Relaxed structures from a DFT study of these cases:
- a bilayer of H-WSeTe (Te-W-Se from the bottom) on H-WSeTe (Se-W-Te from the bottom) in AbA BcB stacking; sites lettered from the bottom, anions in capitals
- a bilayer of H-WSeTe (Te-W-Se from the bottom) on H-WSeTe (Se-W-Te from the bottom) midway between AbA BcB and AbA CaC stacking; sites lettered from the bottom, anions in capitals
- a bilayer of H-WSeTe (Te-W-Se from the bottom) on H-WSeTe (Se-W-Te from the bottom) in AbA AbA stacking; sites lettered from the bottom, anions in capitals
- a bilayer of H-WSeTe (Te-W-Se from the bottom) on H-WSeTe (Se-W-Te from the bottom) sliding from AbA BcB to AbA CaC stacking; sites lettered from the bottom, anions in capitals
- a bilayer of H-WSeTe (Te-W-Se from the bottom) on H-WSeTe (Se-W-Te from the bottom) with its upper layer shifted 1/6 of the cell's long diagonal from AbA AbA stacking; sites lettered from the bottom, anions in capitals
- a bilayer of H-WSeTe (Te-W-Se from the bottom) on H-WSeTe (Se-W-Te from the bottom) with its upper layer shifted 5/12 of the cell's long diagonal from AbA AbA stacking; sites lettered from the bottom, anions in capitals

They can include metastable forms, forms that only their symmetry keeps from distorting, and reference structures, such as a clean host or a free molecule. Many lattices were held, and may come from another functional.

A free-standing sheet (2 Se, 2 Te and 2 W atoms), relaxed in r2SCAN+rVV10:
6
Lattice="2.9611 -1.7096 0 2.9611 1.7096 0 0 0 25" pbc="T T F"
Se 0 0 6.886
W 1.974 0 8.501
Te 0 0 10.36
Te 0 0 14.64
W 1.974 0 16.499
Se 0 0 18.114

A free-standing sheet (2 Se, 2 Te and 2 W atoms), relaxed in r2SCAN+rVV10 with the layers' lateral shift held:
6
Lattice="2.9611 -1.7096 0 2.9611 1.7096 0 0 0 25" pbc="T T F"
Se 0.003 0 7.018
W 1.974 0 8.632
Te 5.919 0 10.491
Te 0.99 0 14.509
W 2.961 0 16.368
Se 0.984 0 17.982

A free-standing sheet (2 Se, 2 Te and 2 W atoms), relaxed in r2SCAN+rVV10:
6
Lattice="2.9611 -1.7096 0 2.9611 1.7096 0 0 0 25" pbc="T T F"
Se 0 0 7.185
W 1.974 0 8.799
Te 0 0 10.659
Te 1.974 0 14.342
W 3.948 0 16.2
Se 1.974 0 17.815

A free-standing sheet (2 Se, 2 Te and 2 W atoms), relaxed in r2SCAN+rVV10 with the layers' lateral shift held:
6
Lattice="2.9611 -1.7096 0 2.9611 1.7096 0 0 0 25" pbc="T T F"
Se 5.921 0 7.154
W 1.974 0 8.768
Te 0.001 0 10.627
Te 2.466 0 14.373
W 4.442 0 16.232
Se 2.469 0 17.846

A free-standing sheet (2 Se, 2 Te and 2 W atoms), relaxed in r2SCAN+rVV10 with the layers' lateral shift held:
6
Lattice="2.9611 -1.7096 0 2.9611 1.7096 0 0 0 25" pbc="T T F"
Se 0 0 7.126
W 1.974 0 8.74
Te 0 0 10.6
Te 2.961 0 14.4
W 4.935 0 16.26
Se 2.961 0 17.874

A free-standing sheet (2 Se, 2 Te and 2 W atoms), relaxed in rev-vdW-DF2:
6
Lattice="2.9562 -1.7068 0 2.9562 1.7068 0 0 0 25" pbc="T T F"
Se 0 0 6.896
W 1.971 0 8.529
Te 0 0 10.409
Te 0 0 14.591
W 1.971 0 16.471
Se 0 0 18.104

A free-standing sheet (2 Se, 2 Te and 2 W atoms), relaxed in rev-vdW-DF2 with the layers' lateral shift held:
6
Lattice="2.9562 -1.7068 0 2.9562 1.7068 0 0 0 25" pbc="T T F"
Se 0.003 0 7.025
W 1.971 0 8.658
Te 5.909 0 10.538
Te 0.989 0 14.463
W 2.956 0 16.342
Se 0.983 0 17.975

A free-standing sheet (2 Se, 2 Te and 2 W atoms), relaxed in rev-vdW-DF2:
6
Lattice="2.9562 -1.7068 0 2.9562 1.7068 0 0 0 25" pbc="T T F"
Se 0 0 7.207
W 1.971 0 8.839
Te 0 0 10.721
Te 1.971 0 14.281
W 3.942 0 16.16
Se 1.971 0 17.793

A free-standing sheet (2 Se, 2 Te and 2 W atoms), relaxed in rev-vdW-DF2 with the layers' lateral shift held:
6
Lattice="2.9562 -1.7068 0 2.9562 1.7068 0 0 0 25" pbc="T T F"
Se 5.911 0 7.173
W 1.971 0 8.806
Te 0.002 0 10.687
Te 2.462 0 14.314
W 4.435 0 16.193
Se 2.465 0 17.826

A free-standing sheet (2 Se, 2 Te and 2 W atoms), relaxed in rev-vdW-DF2 with the layers' lateral shift held:
6
Lattice="2.9562 -1.7068 0 2.9562 1.7068 0 0 0 25" pbc="T T F"
Se 0 0 7.144
W 1.971 0 8.777
Te 0 0 10.657
Te 2.957 0 14.343
W 4.927 0 16.223
Se 2.956 0 17.856

A free-standing sheet (2 Se, 2 Te and 2 W atoms), relaxed in optB86b-vdW:
6
Lattice="2.9535 -1.7052 0 2.9535 1.7052 0 0 0 25" pbc="T T F"
Se 0 0 6.894
W 1.969 0 8.528
Te 0 0 10.409
Te 0 0 14.591
W 1.969 0 16.472
Se 0 0 18.106

A free-standing sheet (2 Se, 2 Te and 2 W atoms), relaxed in optB86b-vdW with the layers' lateral shift held:
6
Lattice="2.9535 -1.7052 0 2.9535 1.7052 0 0 0 25" pbc="T T F"
Se 0.003 0 7.021
W 1.969 0 8.655
Te 5.904 0 10.536
Te 0.988 0 14.464
W 2.953 0 16.345
Se 0.982 0 17.979

A free-standing sheet (2 Se, 2 Te and 2 W atoms), relaxed in optB86b-vdW:
6
Lattice="2.9535 -1.7052 0 2.9535 1.7052 0 0 0 25" pbc="T T F"
Se 0 0 7.203
W 1.969 0 8.836
Te 0 0 10.718
Te 1.969 0 14.283
W 3.938 0 16.163
Se 1.969 0 17.797

A free-standing sheet (2 Se, 2 Te and 2 W atoms), relaxed in optB86b-vdW with the layers' lateral shift held:
6
Lattice="2.9535 -1.7052 0 2.9535 1.7052 0 0 0 25" pbc="T T F"
Se 5.906 0 7.17
W 1.969 0 8.803
Te 0.002 0 10.685
Te 2.46 0 14.316
W 4.43 0 16.196
Se 2.462 0 17.83

A free-standing sheet (2 Se, 2 Te and 2 W atoms), relaxed in optB86b-vdW with the layers' lateral shift held:
6
Lattice="2.9535 -1.7052 0 2.9535 1.7052 0 0 0 25" pbc="T T F"
Se 0 0 7.14
W 1.969 0 8.773
Te 0 0 10.654
Te 2.954 0 14.346
W 4.923 0 16.227
Se 2.953 0 17.86

A free-standing sheet (2 Se, 2 Te and 2 W atoms), relaxed in LDA:
6
Lattice="2.9122 -1.6814 0 2.9122 1.6814 0 0 0 25" pbc="T T F"
Se 0 0 6.91
W 1.941 0 8.526
Te 0 0 10.392
Te 0 0 14.608
W 1.941 0 16.474
Se 0 0 18.09

A free-standing sheet (2 Se, 2 Te and 2 W atoms), relaxed in LDA with the layers' lateral shift held:
6
Lattice="2.9122 -1.6814 0 2.9122 1.6814 0 0 0 25" pbc="T T F"
Se 0.002 0 7.056
W 1.942 0 8.672
Te 5.822 0 10.538
Te 0.973 0 14.462
W 2.912 0 16.328
Se 0.969 0 17.944

A free-standing sheet (2 Se, 2 Te and 2 W atoms), relaxed in LDA:
6
Lattice="2.9122 -1.6814 0 2.9122 1.6814 0 0 0 25" pbc="T T F"
Se 0 0 7.281
W 1.941 0 8.896
Te 0 0 10.765
Te 1.941 0 14.236
W 3.883 0 16.102
Se 1.941 0 17.719

A free-standing sheet (2 Se, 2 Te and 2 W atoms), relaxed in LDA with the layers' lateral shift held:
6
Lattice="2.9122 -1.6814 0 2.9122 1.6814 0 0 0 25" pbc="T T F"
Se 5.823 0 7.238
W 1.941 0 8.854
Te 0.002 0 10.722
Te 2.426 0 14.279
W 4.368 0 16.145
Se 2.428 0 17.762

A free-standing sheet (2 Se, 2 Te and 2 W atoms), relaxed in LDA with the layers' lateral shift held:
6
Lattice="2.9122 -1.6814 0 2.9122 1.6814 0 0 0 25" pbc="T T F"
Se 0 0 7.203
W 1.941 0 8.819
Te 0 0 10.686
Te 2.913 0 14.314
W 4.854 0 16.181
Se 2.912 0 17.797

A free-standing sheet (2 Se, 2 Te and 2 W atoms), relaxed in r2SCAN+rVV10 with the layers' lateral shift held:
6
Lattice="2.9611 -1.7096 0 2.9611 1.7096 0 0 0 25" pbc="T T F"
Se 2.961 1.707 7.081
W 1.974 0 8.695
Te 2.961 -1.706 10.554
Te 2.961 0.424 14.446
W 4.935 0.428 16.305
Se 2.961 0.43 17.919
